First-principles data

- gas-phase DI channel e⁻ + RuFCl₃ → 2e⁻ + RuCl₃⁺ + F: r²SCAN-D4//ωB97X-D3(BJ) (remark: not checked against measurements; a ground state's spin is unsure) thermochemical reaction threshold ΔE(0 K) 12.62 eV
- GeCl$_2$⁺ + Cl + 2e⁻ channel in electron ionization of gaseous GeCl$_3$: r²SCAN-D4//ωB97X-D3(BJ) (remark: not checked against measurements) thermochemical reaction threshold ΔE(0 K) 12.12 eV
- gas-phase dissociative electron attachment e⁻ + TiCl4(OMe2) → TiCl4⁻ + Me2O: B2GP-PLYP-D3(BJ)//ωB97X-D3(BJ) (remark: not checked against measurements) thermochemical reaction threshold ΔE(0 K) -2.20 eV
- gas-phase dissociative ionization e⁻ + GaMe(SiMe3) → GaMe⁺ + SiMe3 + 2 e⁻: r²SCAN-D4//ωB97X-D3(BJ) (remark: not checked against measurements) thermochemical reaction threshold ΔE(0 K) 9.02 eV
- gas-phase electron-impact dissociative ionization SiFClI + e⁻ → I⁺ + SiFCl + 2e⁻: B2GP-PLYP-D3(BJ)//ωB97X-D3(BJ) (remark: not checked against measurements) thermochemical reaction threshold ΔE(0 K) 11.60 eV
- dissociative electron attachment to gas-phase WO$_2$H$_2$ yielding H⁻ and WO$_2$H: ωB97M-V//ωB97X-D3(BJ) (remark: not checked against measurements) thermochemical reaction threshold ΔE(0 K) 2.67 eV
- CF$_2$⁻ + CH$_3$ channel of dissociative attachment to CH$_3$CF$_2$ in the gas phase, parent molecule: 1,1-difluoroethyl radical: B2GP-PLYP-D3(BJ)//ωB97X-D3(BJ) (remark: not checked against measurements) thermochemical reaction threshold ΔE(0 K) 2.36 eV
- the gas-phase dissociative electron attachment e⁻ + Hf(OEt)4 → Hf(OEt)3 + OEt⁻: ωB97M-V//ωB97X-D3(BJ) (remark: not checked against measurements) thermochemical reaction threshold ΔE(0 K) 3.52 eV
- gas-phase dissociative ionization e⁻ + SiCl(NMe2) → SiCl + NMe2⁺ + 2 e⁻: r²SCAN-D4//ωB97X-D3(BJ) (remark: not checked against measurements; a ground state's spin is unsure; the ion is taken intact, though it has a lower isomer) thermochemical reaction threshold ΔE(0 K) 12.42 eV
- the gas-phase dissociative ionization e⁻ + BCl2(NMe2) → BCl2 + NMe2⁺ + 2 e⁻: B2GP-PLYP-D3(BJ)//ωB97X-D3(BJ) (remark: not checked against measurements; a ground state's spin is unsure; the ion is taken intact, though it has a lower isomer) thermochemical reaction threshold ΔE(0 K) 14.15 eV
- gas-phase dissociative ionization e⁻ + TeMeBr → TeBr + CH3⁺ + 2 e⁻: B2GP-PLYP-D3(BJ)//ωB97X-D3(BJ) (remark: not checked against measurements) thermochemical reaction threshold ΔE(0 K) 11.91 eV
- the gas-phase dissociative electron attachment e⁻ + TeCl(NH2) → Te(NH2) + Cl⁻: r²SCAN-D4//ωB97X-D3(BJ) (remark: not checked against measurements) thermochemical reaction threshold ΔE(0 K) -0.79 eV
- the gas-phase ion-pair formation e⁻ + ZrH2F2 → ZrH2F⁺ + F⁻ + e⁻: ωB97M-V//ωB97X-D3(BJ) (remark: not checked against measurements) thermochemical reaction threshold ΔE(0 K) 11.08 eV
- gas-phase dissociative electron attachment e⁻ + C6H6 → Ph⁻ + H, parent molecule: benzene: PBE0-D3(BJ)//ωB97X-D3(BJ) (remark: not checked against measurements) thermochemical reaction threshold ΔE(0 K) 3.74 eV
- gas-phase ion-pair formation e⁻ + ZnMe2 → ZnMe⁺ + CH3⁻ + e⁻: r²SCAN-D4//ωB97X-D3(BJ) (remark: not checked against measurements) thermochemical reaction threshold ΔE(0 K) 10.51 eV
- gas-phase dissociative ionization e⁻ + AlH3(PMe3) → AlH3 + PMe3⁺ + 2 e⁻: B2GP-PLYP-D3(BJ)//ωB97X-D3(BJ) (remark: not checked against measurements) thermochemical reaction threshold ΔE(0 K) 8.81 eV
- the gas-phase ion-pair formation e⁻ + Mo(CO)(NO) → Mo(CO)⁺ + NO⁻ + e⁻: ωB97M-V//ωB97X-D3(BJ) (remark: not checked against measurements; unsure, as CCSD(T) disagrees; a ground state's spin is unsure) thermochemical reaction threshold ΔE(0 K) 8.58 eV
- O atom elimination from SO$_2$Br$_2$ upon gas-phase electron capture to leave the SOBr$_2$⁻ anion: r²SCAN-D4//ωB97X-D3(BJ) (remark: not checked against measurements) thermochemical reaction threshold ΔE(0 K) 1.22 eV
- I atom elimination from CHClI$_2$ upon gas-phase electron capture to leave the CHClI⁻ anion: r²SCAN-D4//ωB97X-D3(BJ) (remark: not checked against measurements) thermochemical reaction threshold ΔE(0 K) 0.17 eV
- the gas-phase dissociative electron attachment e⁻ + MoOS2 → MoS2 + O⁻: r²SCAN-D4//ωB97X-D3(BJ) (remark: not checked against measurements) thermochemical reaction threshold ΔE(0 K) 4.54 eV
- the gas-phase dissociative electron attachment e⁻ + InH2Cl → InH2 + Cl⁻: B2GP-PLYP-D3(BJ)//ωB97X-D3(BJ) (remark: not checked against measurements) thermochemical reaction threshold ΔE(0 K) 0.66 eV
- electron-induced cleavage of a free ScCl$_2$(SH) molecule into neutral ScCl$_2$, the SH⁺ fragment ion and 2 outgoing electrons: r²SCAN-D4//ωB97X-D3(BJ) (remark: not checked against measurements) thermochemical reaction threshold ΔE(0 K) 14.40 eV
- gas-phase electron-impact dissociative ionization ZrCl$_2$(OH)$_2$ + e⁻ → Cl⁺ + ZrCl(OH)$_2$ + 2e⁻: B2GP-PLYP-D3(BJ)//ωB97X-D3(BJ) (remark: not checked against measurements) thermochemical reaction threshold ΔE(0 K) 17.96 eV
- gas-phase dissociative ionization e⁻ + Pd(hfac) → Pd⁺ + hfac + 2 e⁻, hfac: hexafluoroacetylacetonato: ωB97M-V//ωB97X-D3(BJ) (remark: not checked against measurements) thermochemical reaction threshold ΔE(0 K) 11.07 eV